Compound	Space group	Case	Functional	Remark	Result
3C-SiC	F-43m	Si on C's site, net spin 1 μB at charge +1 and 0 μB at charge 0	r2SCAN	from an extrapolated curve; such values missed their lab check	relaxation energy (charge +1, from the geometry of charge 0) 0.18 eV; Huang Rhys factor (charge +1, from the geometry of charge 0) 2.6
quartz (SiO2)	P3221	nearest-neighbor Sn_Si–P_Si pair, net spin 0 μB at charge +1 and 1 μB at charge 0	HSE06	such values missed their lab check	relaxation energy (charge +1, from the geometry of charge 0) 2.09 eV; relaxation energy (charge 0, from the geometry of charge +1) 1.71 eV
beta-Si3N4	P63/m	nearest-neighbor Vac_N–Ti_Si pair, on the N site with 3 Si neighbours at a mean 1.73 Å, net spin 0 μB at charge -1 and 1 μB at charge -2, in a metastable form at charge -2	HISS	such values missed their lab check	relaxation energy (charge -1, from the geometry of charge -2) 0.67 eV; Huang Rhys factor (charge -1, from the geometry of charge -2) 9.2; effective phonon energy (charge -1, along the -1/-2 configuration coordinate) 61 meV; relaxation energy (charge -2, from the geometry of charge -1) 0.68 eV; Huang Rhys factor (charge -2, from the geometry of charge -1) 9.5; effective phonon energy (charge -2, along the -1/-2 configuration coordinate) 60 meV
monoclinic InGaZnO4	P2/m	nearest-neighbor Zn_Ga–Ga_Zn pair, with its cations ordered, net spin 1 μB at charge +1 and 0 μB at charge 0, in a metastable form at charge 0	HISS	such values missed their lab check	relaxation energy (charge +1, from the geometry of charge 0) 1.01 eV; Huang Rhys factor (charge +1, from the geometry of charge 0) 31; effective phonon energy (charge +1, along the +1/0 configuration coordinate) 28 meV; relaxation energy (charge 0, from the geometry of charge +1) 1.32 eV; Huang Rhys factor (charge 0, from the geometry of charge +1) 37; effective phonon energy (charge 0, along the +1/0 configuration coordinate) 32 meV
diamond cubic Si	Fd-3m	Au on Si's site next to Ga on Si's site, net spin 1 μB at charge -1 and 0 μB at charge -2	r2SCAN	one charge would lose its carrier to a band; such values missed their lab check	relaxation energy (charge -1, from the geometry of charge -2) 0.09 eV; Huang Rhys factor (charge -1, from the geometry of charge -2) 5.9; effective phonon energy (charge -1, along the -1/-2 configuration coordinate) 15 meV; relaxation energy (charge -2, from the geometry of charge -1) 0.11 eV; Huang Rhys factor (charge -2, from the geometry of charge -1) 7.4; effective phonon energy (charge -2, along the -1/-2 configuration coordinate) 15 meV
GaAs	-	nearest-neighbor H_i–Vac_As pair, net spin 0 μB at charge +2 and 1 μB at charge +1, in a metastable form at charge +1	HSE06	one charge is never the lowest (negative U); such values missed their lab check	relaxation energy (charge +2, from the geometry of charge +1) 0.56 eV; relaxation energy (charge +1, from the geometry of charge +2) 0.42 eV
rutile (TiO2)	-	Vac_Ti, net spin 0 μB at charge -2 and 1 μB at charge -3, in a metastable form at charge -3	DD-r²SCAN	one charge is never the lowest (negative U); depends on the cell's size; such values missed their lab check	relaxation energy (charge -2, from the geometry of charge -3) 0.86 eV; Huang Rhys factor (charge -2, from the geometry of charge -3) 14; effective phonon energy (charge -2, along the -2/-3 configuration coordinate) 55 meV; relaxation energy (charge -3, from the geometry of charge -2) 0.45 eV; Huang Rhys factor (charge -3, from the geometry of charge -2) 6.7; effective phonon energy (charge -3, along the -2/-3 configuration coordinate) 47 meV
α-Al2O3	-	Si_O	DD-RSH-CAM	-	relaxation energy (hole capture at charge +3) 1.96 eV; mean phonon energy (hole capture at charge +3) 74 meV; lower bound on the Huang Rhys factor (hole capture at charge +3) 26.5; classical barrier to nonradiative capture (hole capture at charge +3) 1.64 eV; emission peak if radiative (hole capture at charge +3) 3.58 eV
bixbyite In2O3	Ia-3	nearest-neighbor Vac_In–F_O pair, on the In site with 6 O neighbours at a mean 2.19 Å, net spin 1 μB at charge +1 and 0 μB at charge 0	DD-r²SCAN	one charge is never the lowest (negative U); such values missed their lab check	relaxation energy (charge +1, from the geometry of charge 0) 1.50 eV; Huang Rhys factor (charge +1, from the geometry of charge 0) 43; effective phonon energy (charge +1, along the +1/0 configuration coordinate) 32 meV; relaxation energy (charge 0, from the geometry of charge +1) 1.54 eV; Huang Rhys factor (charge 0, from the geometry of charge +1) 46; effective phonon energy (charge 0, along the +1/0 configuration coordinate) 31 meV
monoclinic HfO2	P21/c	Ca on Hf's site next to interstitial H, net spin 1 μB at charge 0 and 0 μB at charge -1	HISS	one charge is never the lowest (negative U); from an extrapolated curve; such values missed their lab check	relaxation energy (charge 0, from the geometry of charge -1) 1.43 eV; Huang Rhys factor (charge 0, from the geometry of charge -1) 46
beta-Ga2O3	C2/m	Se on O's site, on the O site with 3 Ga neighbours at a mean 1.91 Å, net spin 1 μB at charge +3 and 0 μB at charge +2	DD-r²SCAN	one charge is never the lowest (negative U); such values missed their lab check	relaxation energy (charge +3, from the geometry of charge +2) 1.11 eV; Huang Rhys factor (charge +3, from the geometry of charge +2) 37; effective phonon energy (charge +3, along the +3/+2 configuration coordinate) 24 meV; relaxation energy (charge +2, from the geometry of charge +3) 1.29 eV; Huang Rhys factor (charge +2, from the geometry of charge +3) 40; effective phonon energy (charge +2, along the +3/+2 configuration coordinate) 28 meV
GaN	-	nearest-neighbor H_i–P_N pair, net spin 1 μB at charge 0 and 0 μB at charge -1, in a metastable form at charge 0	DD-r²SCAN	one charge is never the lowest (negative U); such values missed their lab check	relaxation energy (charge 0, from the geometry of charge -1) 0.65 eV; Huang Rhys factor (charge 0, from the geometry of charge -1) 16; effective phonon energy (charge 0, along the 0/-1 configuration coordinate) 36 meV; relaxation energy (charge -1, from the geometry of charge 0) 1.01 eV; Huang Rhys factor (charge -1, from the geometry of charge 0) 20; effective phonon energy (charge -1, along the 0/-1 configuration coordinate) 47 meV
AlN	-	As_Al, net spin 1 μB at charge -3 and 0 μB at charge -4	HSE06	one charge is never the lowest (negative U); an unsure charge correction; such values missed their lab check	relaxation energy (charge -3, from the geometry of charge -4) 0.85 eV; Huang Rhys factor (charge -3, from the geometry of charge -4) 17; effective phonon energy (charge -3, along the -3/-4 configuration coordinate) 44 meV; relaxation energy (charge -4, from the geometry of charge -3) 0.94 eV; Huang Rhys factor (charge -4, from the geometry of charge -3) 18; effective phonon energy (charge -4, along the -3/-4 configuration coordinate) 45 meV
rutile SnO2	P42/mnm	vacancy of O, net spin 1 μB at charge +1 and 0 μB at charge 0	HSE06	from an extrapolated curve; such values missed their lab check	relaxation energy (charge 0, from the geometry of charge +1) 0.71 eV; Huang Rhys factor (charge 0, from the geometry of charge +1) 25
monoclinic ZrO2	P21/c	interstitial N, net spin 1 μB at charge +2 and 0 μB at charge +1	HSE06	such values missed their lab check	relaxation energy (charge +2, from the geometry of charge +1) 1.76 eV; Huang Rhys factor (charge +2, from the geometry of charge +1) 45; effective phonon energy (charge +2, along the +2/+1 configuration coordinate) 35 meV; relaxation energy (charge +1, from the geometry of charge +2) 2.04 eV; Huang Rhys factor (charge +1, from the geometry of charge +2) 33; effective phonon energy (charge +1, along the +2/+1 configuration coordinate) 59 meV
AlSb	-	Ru_Al	r²SCAN+rVV10 with HSE06 band edges	unreliable, as a larger cell changes the relaxation energy greatly	relaxation energy (electron capture at charge +1) 0.18 eV
ordered Hf0.5Zr0.5O2	Pc	N_i, net spin 0 μB at charge +3 and 1 μB at charge +2, in a metastable form at charge +3	r2SCAN	a lower electronic state was found; such values missed their lab check	relaxation energy (charge +3, from the geometry of charge +2) 1.13 eV; Huang Rhys factor (charge +3, from the geometry of charge +2) 27; effective phonon energy (charge +3, along the +3/+2 configuration coordinate) 36 meV; relaxation energy (charge +2, from the geometry of charge +3) 1.28 eV; Huang Rhys factor (charge +2, from the geometry of charge +3) 28; effective phonon energy (charge +2, along the +3/+2 configuration coordinate) 40 meV
monoclinic As2Se3	C2/m	Pd_i	DD-RSH-CAM	a lower state may be missing; a charge may not be stable; unreliable, as a larger cell changes the relaxation energy greatly; this method missed its lab check on levels	relaxation energy (electron capture at charge +1) 0.52 eV
MgO	-	Au_Mg, net spin 0 μB at charge +3 and 1 μB at charge +2	HISS	such values missed their lab check	relaxation energy (charge +3, from the geometry of charge +2) 1.65 eV; Huang Rhys factor (charge +3, from the geometry of charge +2) 22; effective phonon energy (charge +3, along the +3/+2 configuration coordinate) 73 meV; relaxation energy (charge +2, from the geometry of charge +3) 1.77 eV; Huang Rhys factor (charge +2, from the geometry of charge +3) 26; effective phonon energy (charge +2, along the +3/+2 configuration coordinate) 65 meV
tetragonal ZrSiO4	I41/amd	N_O, net spin 0 μB at charge +1 and 1 μB at charge 0	HISS	one charge is never the lowest (negative U); the same atoms are lower as another defect; a lower electronic state was found; such values missed their lab check	relaxation energy (charge +1, from the geometry of charge 0) 2.47 eV; relaxation energy (charge 0, from the geometry of charge +1) 5.10 eV
rhombohedral LaAlO3	-	Ni_Al, net spin 1 μB at charge 0 and 2 μB at charge -1	HISS	such values missed their lab check	relaxation energy (charge 0, from the geometry of charge -1) 1.31 eV; Huang Rhys factor (charge 0, from the geometry of charge -1) 27; effective phonon energy (charge 0, along the 0/-1 configuration coordinate) 43 meV; relaxation energy (charge -1, from the geometry of charge 0) 1.46 eV; Huang Rhys factor (charge -1, from the geometry of charge 0) 30; effective phonon energy (charge -1, along the 0/-1 configuration coordinate) 44 meV
hafnon (HfSiO4)	-	N_O, net spin 1 μB at charge 0 and 0 μB at charge -1	HISS	such values missed their lab check	relaxation energy (charge 0, from the geometry of charge -1) 1.36 eV; Huang Rhys factor (charge 0, from the geometry of charge -1) 34; effective phonon energy (charge 0, along the 0/-1 configuration coordinate) 34 meV; relaxation energy (charge -1, from the geometry of charge 0) 1.35 eV; Huang Rhys factor (charge -1, from the geometry of charge 0) 32; effective phonon energy (charge -1, along the 0/-1 configuration coordinate) 36 meV
ZnO	-	Fe_Zn, net spin 5 μB at charge +1 and 4 μB at charge 0	DD-r²SCAN	such values missed their lab check	relaxation energy (charge +1, from the geometry of charge 0) 1.01 eV; Huang Rhys factor (charge +1, from the geometry of charge 0) 16; effective phonon energy (charge +1, along the +1/0 configuration coordinate) 60 meV; effective phonon energy (charge 0, along the +1/0 configuration coordinate) 54 meV; emission width at 0 K (hole capture at charge 0) 0.57 eV
InAs	-	Sr_In	HSE06	unreliable, as a larger cell changes the relaxation energy greatly; this method missed its lab check on levels	relaxation energy (hole capture at charge -1) 0.26 eV